InSb2P3S12 (I-4, #82) was studied in r2SCAN, where its electronic permittivity by r2SCAN equals 6.86.
Within r2SCAN, BeGeB2N4 (I-42m) is found to have an electronic permittivity by r2SCAN of 4.79.